Simulation summary

Q: What does rev-vdW-DF2 give for the reaction Ru(chd)(CO)3* + O* → Ru(cyclo[CH2CHCHCHCHCH])(CO)3* + OH* on Ru(0001) precovered with 5.0 O per nm² (1.59 nm² cell, chd: 1,3-cyclohexadiene)?
A: The dTS(C-H), breaking bond is 1.39 Å, the dTS(H-O), forming bond is 1.22 Å, the ν_imag of the transition state (magnitude, slab frozen) is 1428 cm-1, the net Bader charge of the adsorbate at the transition state is -1.27 e and the ZPVE correction to the forward barrier height is -0.20 eV.